First-principles data

rutile HfO2 (P42/mnm), +2% biaxial strain in the (001) plane, other dimensions held by HSE06+BSE → binding energy E_bind of the lowest momentum-direct exciton 0.430 eV, refractive index at 589 nm including excitonic effects 2.155; vs expt.: unstrained HfO2 (phase not stated): refractive index 1.95 (infrared)
BaSO3 (P21/m), on the lattice of BaSeO3 by HSE06+BSE → binding energy E_bind of the lowest momentum-direct exciton 1.167 eV, energy of the first bright exciton 4.769 eV, refractive index at 589 nm including excitonic effects 1.847
SrSO4 (I4_1/amd) by HSE06+BSE → binding energy E_bind of the lowest momentum-direct exciton 1.200 eV, refractive index at 589 nm including excitonic effects 1.697; vs expt.: SrSO4 (celestine): refractive index 1.624 (at 589 nm, orthorhombic)
delafossite CuAlO2 (R-3m), -3% biaxial strain in the (11-20) plane, other dimensions held by HSE06+BSE → binding energy E_bind of the lowest momentum-direct exciton 0.491 eV, energy of the first bright exciton 3.362 eV, refractive index at 589 nm including excitonic effects 2.573
K2PbZnF6 (Fm-3m) by HSE06+BSE → binding energy E_bind of the lowest momentum-direct exciton 1.239 eV, energy of the first bright exciton 4.919 eV, refractive index at 589 nm including excitonic effects 1.698
SrZn2F6 (C2/m), -2.4% biaxial strain in the (001) plane by HSE06+BSE → binding energy E_bind of the lowest momentum-direct exciton 1.798 eV, energy of the first bright exciton 5.843 eV, refractive index at 589 nm including excitonic effects 1.527
AlB2N3 (I-4m2), +1.5% biaxial strain in the (110) plane by HSE06+BSE → binding energy E_bind of the lowest momentum-direct exciton 0.314 eV, refractive index at 589 nm including excitonic effects 2.185
Ag2ScF5 (Immm), at 3 GPa by HSE06+BSE → binding energy E_bind of the lowest momentum-direct exciton 1.334 eV
Al2WO6 (P-31m), at 7.5 GPa by HSE06+BSE → binding energy E_bind of the lowest momentum-direct exciton 0.997 eV, energy of the first bright exciton 3.565 eV, refractive index at 589 nm including excitonic effects 2.313
InVO4 (Cmcm) by HSE06+BSE → binding energy E_bind of the lowest momentum-direct exciton 1.092 eV, energy of the first bright exciton 3.760 eV, refractive index at 589 nm including excitonic effects 2.089
SO2 (P2_1), at 6 GPa by HSE06+BSE → binding energy E_bind of the lowest momentum-direct exciton 1.930 eV, energy of the first bright exciton 2.103 eV
SrSc2O4 (Fd-3m) by HSE06+BSE → binding energy E_bind of the lowest momentum-direct exciton 0.771 eV, energy of the first bright exciton 4.983 eV, refractive index at 589 nm including excitonic effects 2.050